Computed values

| Formula | Space group | System | Functional | Remark | Result | observed |
|---|---|---|---|---|---|---|
| Sr3Al2As3P | C2 | -1.2% uniaxial strain along [100] | DFT-HSE06 | - | calculated band gap 1.9 eV | - |
| ordered ScTe₀.₅Se₀.₅ | P6̄m2, no. 187 | under uniaxial strain of +4.5% in the [0001] direction | DFT-r2SCAN | - | mean transverse strain -1.774 % | - |
| Mg2NbAg3 | P4/mmm | on the lattice of Mg2NbPd3 | DFT-r2SCAN | doubtful | electron-phonon coupling constant λ 0.328 | - |
| SnZnSe₂ (tin zinc selenide) | Pmmn, no. 59 | - | r2SCAN+rVV10 | - | volume 26 Å³/atom | - |
| Al₄As₆BGa | Cm, no. 8 | - | DFT-PBEsol | - | longitudinal speed of sound in a polycrystal 5.676 km/s; transverse speed of sound in a polycrystal 3.217 km/s; elastic Debye temperature 385.3 K | - |
| WTa3 | Cmmm | - | PET-MAD-S 1.6 (machine-learned potential) | - | formation energy 0.0 eV/atom | - |
| intermetallic Sc₃Ir₂Zn | P4/mmm, no. 123 | - | PET-OMAD-S (machine-learned potential) | - | shear modulus (Hill average) 58.25 GPa; Young's modulus (Hill average) 151.1 GPa; elastic constant C11 172.0 GPa; elastic constant C12 112.6 GPa; elastic constant C13 93.69 GPa; elastic constant C33 172.8 GPa | - |
| CsRbK₂I₄ (cesium rubidium potassium iodide) | P2/m, no. 10 | - | DFT (LDA) | - | calculated band gap 3.7 eV | - |
| ditin trioxide | P2₁/c, no. 14 | ε_biax = -1.5% in the (001) plane | DFT-PBEsol | - | lowest optical phonon at the zone centre (negative if imaginary) 63.04 cm⁻¹; mean electronic relative permittivity 6.701; long-wavelength refractive index (mean over directions) 2.589 | - |
| intermetallic HfTiAg | P4/nmm, no. 129 | - | DFT-PBEsol | - | bulk modulus 125 GPa | - |
| CdInSbTe | R3m | - | r2SCAN+D3(BJ) | doubtful: it includes the strain energy of another functional's geometry | formation energy -0.4 eV/atom | - |
| ordered W₀.₅Mo₀.₅O₃ | R3m, no. 160 | under uniaxial strain of -1% in the [0001] direction | DFT-HSE06 | - | calculated smallest direct gap 3.454 eV; energy relative to the unstrained cell 0.666 meV/atom; uniaxial stress, positive in tension -1.520 GPa | - |
| Ti₂Cu₂C (titanium copper carbide) | R3̄m, no. 166 | at the lattice parameters of Ti₂Au₂C | DFT-r2SCAN | - | calculated band gap 0.0 eV | - |
| intermetallic PdCd₂ | I4/mcm, no. 140 | - | DFT-PBEsol | - | density 9.603 g/cm³; mean distance to the nearest neighbour 2.751 Å; lattice constant a 6.371 Å; lattice constant c 5.645 Å; mean distance from the Cd site to its 15 nearest neighbours 3.203 Å | - |
| AgMn₂GaTe₄ (silver manganese gallium telluride) | I4̄2m, no. 121 | - | DFT (LDA) | - | calculated smallest direct gap 1.011 eV | - |
| strontium metavanadate | C2/m, no. 12 | ε_biax = +2.4% in the (010) plane | r2SCAN+D3(BJ) | - | calculated band gap 3.0 eV | - |
| CuScS2 | I-42d | +1.12% shear strain between [001] and [110] | DFT-r2SCAN | without LO-TO splitting | highest zone-center phonon 364 cm-1 | - |
| intermetallic BaSrLa₂Pt₈ | Immm, no. 71 | - | DFT-r2SCAN | - | lowest optical phonon at the zone centre (negative if imaginary) 39.16 cm⁻¹ | - |
| CsBiF₄ (cesium bismuth fluoride) | P4/mmm, no. 123 | - | AM05 | - | volume 19 Å³/atom | - |
| CdZn₆Te₇ (cadmium zinc telluride) | R3m, no. 160 | - | DFT-r2SCAN | - | calculated band gap 1.5 eV | - |
| BiOPPb₄ | I4mm, no. 107 | - | DFT-PBEsol | - | volume 27 Å³/atom | - |
| AgAsCO | P2₁/m, no. 11 | - | rVV10 | - | electron effective mass 0.62 m_e | - |
| zirconium(IV) sulfide | R3̄m, no. 166 | - | r2SCAN+D3(BJ) | - | lattice constant a 3.673 Å; lattice constant c 52.97 Å; density 3.751 g/cm³; mean distance to the nearest neighbour 2.563 Å | ZrS2 (C6 (CdI2 type), P-3m1): density 3.87 g/cm³ (298 K) |
| Ag4SnSb | P4/mmm | - | HISS+SOC | - | density of states within about 0.2 eV of the Fermi level 0.271 states/eV per atom | - |